Calculated properties

According to rVV10, trigonal Mg₂Ga₂S₂Se₃ [P3̄m1] has a computed minimum direct energy gap of 0.300 eV. According to DFT-r2SCAN, a (110) slab of Pd₈In (about 12 Å thick ({100} on the underlying cubic axes)) has a work function Φ of 4.96 eV. At the DFT-r2SCAN level, tetragonal RhPdGa(100) [I4mm] (11.6 Å film) shows a work function Φ of 4.32 eV. At the optB88-vdW level, a (101̄1) slab of Au₃SnBi₃ (about 14 Å thick (on the ordered crystal's own axes), with Pb for the outermost Bi) shows a N(E) within ~0.2 eV of EF of 0.412 states/eV per atom. At the r²SCAN+SOC level, a neutral Zn vacancy (site 1 of 2) in Zr5TiZn4 [P4/mmm] (40-atom cell, from the pure elements) (remark: doubtful: it includes the strain energy of another functional's geometry) shows a ΔEf of 1.83 eV. At the DFT-r2SCAN level, monoclinic Ba₂CuAu₃P₈ [C2] shows an average volume per atom of 22.7 Å3/atom. At the PET-OMAD-S+D3(BJ) (machine-learned potential) level, an isolated sheet of monoclinic Sb₂SeTe₂ [C2/m] (2 layers) shows a cleavage energy Ecl of 0.75 J m⁻². According to DFT-HSE06, S substituting for O in CaCuO2 [P4/mmm] (1 in 16) has a N(E) within ~0.4 eV of EF of 0.138 states/eV per atom. At the DFT-PBEsol level, a neutral Ir antisite on the Sn site (site 2 of 3) in tetragonal Sr₂Ir₃AgSn₄ [P4̄m2] (30-atom cell, from the pure elements) shows a ΔEf of 1.79 eV. At the PET-OMAD-S (machine-learned potential) level, a neutral vacancy on the Mg sublattice (next to 2 Mg and 6 Pd) in rhombohedral Mg₄Pd₃ [R3̄] (28-atom cell, Pd-rich) shows a ΔEf of -0.95 eV. According to DFT-PBEsol, Pb replacing Ga in tetragonal RhPtGa₄ [P4/mmm] (1 in 16) has a lattice constant a of 4.178 Å, a c-axis lattice parameter of 5.976 Å, an average of the 10 shortest interatomic distances from the doping site of 2.890 Å and a ΔV_atom/V_atom of 2.878 %. At the DFT-r2SCAN level, a neutral vacancy on the P sublattice (site 1 of 6) in monoclinic In₄P₃As [Pm] (32-atom cell, from the pure elements) shows a ΔEf of 2.76 eV. At the DFT-PBEsol level, ZrTa4Co [P4/mmm] shows a N(E) within ~0.4 eV of EF of 1.154 states/eV per atom. At the SevenNet-l3i5 (machine-learned potential) level, rhombohedral CoCuSn₄(112̄0) [R3̄m] (8.8 Å film) shows a surface energy of 0.49 J m⁻². According to DFT-HSE06, a (101̄1) slab of Ta₅Nb₂Ni₆ (about 8 Å thick (on the ordered crystal's own axes)) has a N(E) within ~0.2 eV of EF of 0.643 states/eV per atom. At the vdW-DF-C09 level, Au replacing Ni in hexagonal Ni₃In [P6₃/mmc] (1 in 18) shows a N(E) within ~0.4 eV of EF of 1.234 states/eV per atom and a largest atomic spin magnetic moment of 0.116 μ_B. At the WC level, NbVCu4 [C2/m] shows a N(E) within ~0.4 eV of EF of 0.714 states/eV per atom. At the DFT (LDA) level, monoclinic Mg₂ZnCdS₄ [Cm] (remark: doubtful: it includes the strain energy of another functional's geometry) shows an E_f of -1.13 eV atom⁻¹. At the DFT-r2SCAN level, Ti2Cu3Al [P63/mmc] shows a magnetic moment of 0.51 μB per atom. According to DFT (LDA), Al replacing Ga (next to 4 Sb) in triclinic Ga₇P₂As₂Sb₃ [P1] (1 in 14) has a computed energy gap between occupied and unoccupied states of 0.000 eV. According to optB88-vdW, Pd5HgSe [P4/mmm] has a N(E) within ~0.4 eV of EF of 0.388 states/eV per atom. According to DFT-r2SCAN, CaTa2Ru3 [P4/mmm] has a compression modulus of 148 GPa. At the DFT-HSE06 level, orthorhombic WTiO₄(100) [P2₁2₁2] (4.6 Å film) (remark: doubtful: this k-mesh is coarse for a metal) shows an electron affinity of 4.75 eV. According to PBEsol+D3(BJ), monoclinic Ga₆PAs₅(010) [Cm] (11.9 Å film) (remark: doubtful: it includes the strain energy of another functional's geometry) has a surface energy of 0.98 J m⁻².